DFT results

| Compound | System | Theory | Remark | Result |
|---|---|---|---|---|
| GaAlAs2 (P-4m2) doped with carbon to 6.8×10²⁰ cm⁻³ (3.12% of the arsenic sites) | periodically doped ordered alloy, neutral impurities, r2SCAN cell parameters from before doping, excluding SOC | TASK on r²SCAN geometries | not checked against measurements | Γ-valley energy relative to the conduction band minimum in the undoped host 0.160 eV; Γ-valley energy relative to the conduction band edge (doped minus undoped) -0.065 eV; Γ→M conduction valley energy at fraction 0.94 relative to the conduction band edge (undoped host) 0.352 eV; change on doping in the energy of the conduction valley at 0.94 of the way from Γ to M relative to the band edge 0.029 eV |
| GaAlAs2 (P-4m2) containing 1.4×10²¹ C atoms/cm³ in place of 12.5% of the Al atoms | periodically doped ordered alloy, neutral impurities, r2SCAN cell parameters from before doping, excluding SOC | HSE06 on r²SCAN geometries | not checked against measurements | Γ-valley energy relative to the conduction band minimum in the undoped host 0.049 eV; Γ→M conduction valley energy at fraction 0.94 relative to the conduction band edge (undoped host) 0.254 eV; change on doping in the energy of the conduction valley at 0.94 of the way from Γ to M relative to the band edge 0.064 eV |
| Ge (Fd-3m) with Zn on 0.781% of the Ge sites (3.4×10²⁰ cm⁻³) | periodic array of neutral dopants, at the undoped r2SCAN lattice, no spin-orbit coupling, conduction band edge taken at L | DFT (r2SCAN) | not checked against measurements | Γ-valley energy relative to the conduction band minimum in the undoped host -0.061 eV; Γ-valley energy relative to the conduction band edge (doped minus undoped) 0.007 eV; E_c(0.81 ΓX) − E_CBM in the undoped host 0.346 eV; doping-induced change in the Δ-valley energy (k = 0.81 ΓX) relative to the conduction band edge -0.002 eV |
| GaAlAs2 (P-4m2) doped with magnesium to 6.8×10²⁰ cm⁻³ (6.25% of the gallium sites) | periodically doped ordered alloy, neutral impurities, r2SCAN cell parameters from before doping, excluding SOC | TASK on r²SCAN geometries | not checked against measurements | Γ-valley energy relative to the conduction band minimum in the undoped host 0.160 eV; Γ-valley energy relative to the conduction band edge (doped minus undoped) 0.043 eV; Γ→M conduction valley energy at fraction 0.94 relative to the conduction band edge (undoped host) 0.352 eV; change on doping in the energy of the conduction valley at 0.94 of the way from Γ to M relative to the band edge 0.004 eV |
| GaAlAs2 (P-4m2) doped with sulfur to 6.8×10²⁰ cm⁻³ (3.12% of the arsenic sites) | periodically doped ordered alloy, neutral impurities, r2SCAN cell parameters from before doping, excluding SOC | LAK on r²SCAN geometries | not checked against measurements | Γ-valley energy relative to the conduction band minimum in the undoped host 0.143 eV; Γ-valley energy relative to the conduction band edge (doped minus undoped) -0.030 eV; Γ→M conduction valley energy at fraction 0.94 relative to the conduction band edge (undoped host) 0.248 eV; change on doping in the energy of the conduction valley at 0.94 of the way from Γ to M relative to the band edge 0.037 eV |